PtBa2SbN (P4/mmm) / r2SCAN+rVV10 / wavelength of the reflectance dip: 480 nm / dip reflectivity R_dip: 33 %
Ag3IrLa4 (P4/mmm) / r²SCAN / wavelength of the reflectance dip: 630 nm / dip reflectivity R_dip: 43 %
Sc3Mg3PdGe2 (P-62m) / r²SCAN / wavelength of the reflectance dip: 590 nm / dip reflectivity R_dip: 48 %
Au2NdSi2 (I4/mmm) / r²SCAN / wavelength of the reflectance dip: 550 nm / dip reflectivity R_dip: 49 %
La2Sr3N4 (C2/m) / r²SCAN / wavelength of the reflectance dip: 740 nm / dip reflectivity R_dip: 23 %
BaSi2 (P6/mmm) / r²SCAN / wavelength of the reflectance dip: 520 nm / dip reflectivity R_dip: 22 %
FeSn2 (iron distannide) (Fm-3m) / r²SCAN / wavelength of the reflectance dip: 560 nm / dip reflectivity R_dip: 56 %
La3Pd2Zn4 (C2/m) / r²SCAN / wavelength of the reflectance dip: 410 nm / dip reflectivity R_dip: 40 %
Al6Cu6Mg (Immm) / r²SCAN / wavelength of the reflectance dip: 610 nm / dip reflectivity R_dip: 62 %
Ga8Rh2Ni3 (Cmmm) / r²SCAN / wavelength of the reflectance dip: 470 nm / dip reflectivity R_dip: 43 %
RhV15 (Pm-3m) / r²SCAN / wavelength of the reflectance dip: 430 nm / dip reflectivity R_dip: 54 %
Ga4IrMg (C2/m) / r²SCAN / wavelength of the reflectance dip: 540 nm / dip reflectivity R_dip: 57 %